First-principles data

α-cristobalite SiO2(101) with 4.9 single silanols per nm², C atom (in C6H20GeHfN3O3; bonded to 3 H and N; one of 6 alike) of the adsorbed product of the step Ge-O-H* + Hf(NMe2)4 → Ge-O-Hf(NMe2)3* + HNMe2 (earlier: GeCl4 binds at O-H and loses Cl as HCl, then H2O replaces the grafted group's Cl with OH, releasing HCl (three times)), coverage 0.61 per nm² by PBEsol ΔSCF on r2SCAN+rVV10 geometries (remark: not checked against measurements; the product may have lower forms) → core-level C 1s binding-energy shift relative to C bonded to 3 H and N in gaseous Hf(NMe2)4, a mean over 8 such atoms -0.33 eV
bare monoclinic-phase HfO2 (-111) substrate, C atom (in C9H21O3Ti; bonded to 3 H and C; one of 6 alike) of the adsorbed product of the step Ti(OiPr)4 → Ti(OiPr)3* + OiPr*, coverage = 0.76/nm2 by PBEsol ΔSCF on r2SCAN+rVV10 geometries (remark: not checked against measurements; the product may have lower forms) → core-level C 1s binding-energy shift (relative to C bonded to 3 H and C in gaseous Ti(OiPr)4) 0.01 eV
adsorbate-free β-Si3N4(0001), C atom (in C8H21N2Si; bonded to 3 H and C; one of 4 alike) of reacted SiH2(NEt2)2 (split into C8H21N2Si (on N and Si) and H (on Si)), coverage = 0.67/nm2 by r2SCAN ΔSCF on r2SCAN+rVV10 geometries (remark: not checked against measurements; the surface is metastable, as it has a lower form; other products may be lower) → C 1s XPS binding-energy shift relative to C bonded to 3 H and C in gaseous bis(diethylamino)silane (BDEAS) 0.66 eV, initial-state part of the C 1s shift (relative to C bonded to 3 H and C in gaseous SiH2(NEt2)2) 1.68 eV, final-state (screening) part of the C 1s shift (relative to C bonded to 3 H and C in gaseous SiH2(NEt2)2) -1.02 eV